Simulation summary

When NdZr₃Ta₂ intermetallic (space group Cmcm) is calculated with DFT-r2SCAN, the ρ is 9.32 g/cm^3, the E_compound − E_competing phases is 74 meV/atom and the Fermi-level density of states is 1.05 per eV per atom.

When the palladium copper carbide PdCuC (space group P3) is calculated with DFT-r2SCAN, the ρ is 8.42 g/cm^3, the E_compound − E_competing phases is 43 meV/atom, the energy of cohesion is 5.24 eV per atom and the Fermi-level density of states is 0.34 per eV per atom.

When the iron oxide Fe₂O₃ (space group P6₃/mmc) is calculated with r2SCAN+U, the ρ is 4.95 g/cm^3. Measurements on Fe2O3 (hematite, R-3c) find a density of 5.2 g/cm³ (298 K).

When AlTi2N3 (space group P-3m1) is calculated with DFT-r2SCAN, the ρ is 5.00 g/cm^3, the E_compound − E_competing phases is 110 meV/atom, the energy of cohesion is 6.28 eV per atom and the Fermi-level density of states is 0.28 per eV per atom.

We ran r2SCAN+U+rVV10 on CoMoTeO₆ (space group P2₁2₁2) and found that its ρ is 5.44 g/cm^3 and its E_compound − E_competing phases is 12 meV/atom.

When the vanadium nickel phosphide VNi₃P₃ (space group C2/m) is calculated with r2SCAN+rVV10, the ρ is 6.17 g/cm^3, the E_compound − E_competing phases is 118 meV/atom, the energy of cohesion is 4.86 eV per atom and the Fermi-level density of states is 0.50 per eV per atom.

When the yttrium rhodium antimonide YRhSb (space group Pnma) is calculated with DFT-r2SCAN, the ρ is 8.19 g/cm^3, the E_compound − E_competing phases is -58 meV/atom, the energy of cohesion is 5.15 eV per atom and the Fermi-level density of states is 0.45 per eV per atom.

When Fe6H (space group P-4m2) is calculated with DFT-r2SCAN, the ρ is 7.67 g/cm^3, the E_compound − E_competing phases is 18 meV/atom, the energy of cohesion is 4.31 eV per atom and the Fermi-level density of states is 0.51 per eV per atom.

We ran r2SCAN+U+rVV10 on the chromium tin oxide Cr₂SnO₅ (space group P2₁/c) and found that its ρ is 6.00 g/cm^3 and its E_compound − E_competing phases is 16 meV/atom.

When Rh4O3 (space group P-4m2) is calculated with DFT-r2SCAN, the ρ is 9.40 g/cm^3, the E_compound − E_competing phases is 75 meV/atom, the energy of cohesion is 4.89 eV per atom and the Fermi-level density of states is 0.69 per eV per atom.

We ran r2SCAN+rVV10 on Li2InBi (space group Fm-3m) and found that its ρ is 6.46 g/cm^3, its E_compound − E_competing phases is 33 meV/atom, its energy of cohesion is 2.50 eV per atom and its Fermi-level density of states is 0.05 per eV per atom.

When SnRu2Se4 (space group Pc) is calculated with r2SCAN+rVV10, the ρ is 7.82 g/cm^3, the E_compound − E_competing phases is 81 meV/atom, the energy of cohesion is 4.37 eV per atom and the Fermi-level density of states is 0.10 per eV per atom.

We ran DFT-r2SCAN on the beryllium oxide BeO (space group P4₂/mnm) and found that its ρ is 2.92 g/cm^3, its E_compound − E_competing phases is 15 meV/atom and its energy of cohesion is 6.28 eV per atom. Measurements on BeO (P42/mnm) find a density of 2.69 g/cm³ (β, tetragonal, theoretical density, high-temperature phase). Measurements on BeO (P63mc) find a cohesive energy of 281 kcal/mol (experimental atomization energy per formula unit).

When the yttrium niobium sulfide Y₂NbS₅ (space group C2/c) is calculated with r2SCAN+rVV10, the ρ is 4.33 g/cm^3, the E_compound − E_competing phases is 93 meV/atom and the energy of cohesion is 5.74 eV per atom.

We ran r2SCAN+rVV10 on Ni4RuTa3Te4 (space group P2/m) and found that its ρ is 10.06 g/cm^3, its energy of cohesion is 5.47 eV per atom and its Fermi-level density of states is 0.417 per eV per atom.

When the strontium copper manganese oxide SrCuMn₂O₅ (space group P2₁/m) is calculated with r2SCAN+U, the ρ is 5.54 g/cm^3 and the E_compound − E_competing phases is 60 meV/atom.

We ran DFT-r2SCAN on ZnAlGeN₃ (space group Pna2₁) and found that its ρ is 5.19 g/cm^3, its E_compound − E_competing phases is 4 meV/atom and its energy of cohesion is 4.65 eV per atom.

We ran r2SCAN+rVV10 on Mn5PtAs2 (space group P4mm) and found that its ρ is 8.77 g/cm^3, its E_compound − E_competing phases is 235 meV/atom, its energy of cohesion is 3.93 eV per atom and its Fermi-level density of states is 0.37 per eV per atom.

When the strontium tin oxide SrSnO (space group P4/nmm) is calculated with DFT-r2SCAN, the ρ is 5.82 g/cm^3, the E_compound − E_competing phases is 175 meV/atom, the energy of cohesion is 4.44 eV per atom and the Fermi-level density of states is 0.25 per eV per atom.

When WCoBe intermetallic (space group Imma) is calculated with DFT-r2SCAN, the ρ is 12.38 g/cm^3, the E_compound − E_competing phases is 16 meV/atom, the energy of cohesion is 5.64 eV per atom and the Fermi-level density of states is 0.60 per eV per atom.

We ran DFT-r2SCAN on GeIr2O6 (space group P2/c) and found that its ρ is 9.29 g/cm^3, its E_compound − E_competing phases is 333 meV/atom, its energy of cohesion is 4.81 eV per atom and its Fermi-level density of states is 0.29 per eV per atom.

We ran r2SCAN+rVV10 on Hg₂IF (space group P4̄2₁m) and found that its ρ is 8.00 g/cm^3, its E_compound − E_competing phases is 59 meV/atom and its energy of cohesion is 1.73 eV per atom.

When Ni3RuSb3 (space group Cc) is calculated with r2SCAN+rVV10, the ρ is 9.42 g/cm^3, the E_compound − E_competing phases is 62 meV/atom, the energy of cohesion is 4.43 eV per atom and the Fermi-level density of states is 0.53 per eV per atom.

We ran DFT-r2SCAN on the barium strontium yttrium sulfide BaSrY₂S₅ (space group Pnnm) and found that its ρ is 3.93 g/cm^3, its E_compound − E_competing phases is 28 meV/atom and its energy of cohesion is 5.44 eV per atom.

When the palladium selenide Pd₂Se₃ (space group P6₃/mmc) (treated as non-magnetic) is calculated with r2SCAN+rVV10, the ρ is 7.92 g/cm^3, the energy of cohesion is 3.69 eV per atom and the Fermi-level density of states is 0.544 per eV per atom.

We ran DFT-r2SCAN on GdCoAl₂ intermetallic (space group Cmcm) and found that its ρ is 6.29 g/cm^3, its E_compound − E_competing phases is 41 meV/atom, its energy of cohesion is 4.45 eV per atom and its Fermi-level density of states is 0.57 per eV per atom.

When the hafnium iron silicide HfFeSi₂ (space group Immm) is calculated with DFT-r2SCAN, the ρ is 8.64 g/cm^3, the E_compound − E_competing phases is 2 meV/atom, the energy of cohesion is 5.67 eV per atom and the Fermi-level density of states is 0.41 per eV per atom.

When Ba₂ReO₃N (space group I4mm) is calculated with DFT-r2SCAN, the ρ is 7.85 g/cm^3, the E_compound − E_competing phases is 196 meV/atom, the energy of cohesion is 5.53 eV per atom and the Fermi-level density of states is 0.40 per eV per atom.

We ran DFT-r2SCAN on Ta₃Nb₆Mo intermetallic (space group P2₁/m) and found that its ρ is 11.19 g/cm^3, its E_compound − E_competing phases is 22 meV/atom, its energy of cohesion is 6.84 eV per atom and its Fermi-level density of states is 1.16 per eV per atom.

When the tantalum zinc nitride Ta₂Zn₄N (space group P3) is calculated with DFT-r2SCAN, the ρ is 10.68 g/cm^3, the E_compound − E_competing phases is 97 meV/atom, the energy of cohesion is 4.17 eV per atom and the Fermi-level density of states is 0.26 per eV per atom.

When the tantalum gold selenide Ta₃Au₂Se (space group P4/nmm) is calculated with r2SCAN+rVV10, the ρ is 15.49 g/cm^3, the energy of cohesion is 6.21 eV per atom and the Fermi-level density of states is 0.498 per eV per atom.

When Hg₄SiO₄ (space group P4̄2₁c) is calculated with r2SCAN+rVV10, the ρ is 9.04 g/cm^3 and the energy of cohesion is 3.30 eV per atom.